Q: What does HSE06 give for Ga3Al5Sb3As5 [Cm] (remark: doubtful: it includes the strain energy of another functional's geometry)?
A: The formation energy referenced to the Cm phases of Ga3Al5Sb8 and Ga3Al5As8 is 34.91 meV per atom.

Experiment gives FeBO3 (R-3c) an ordered moment of 4.7 μB (for Fe, 77 K).
Q: What does PBE give for calcite-type ferric borate?
A: The highest spin moment of any atom is 3.753 Bohr magnetons.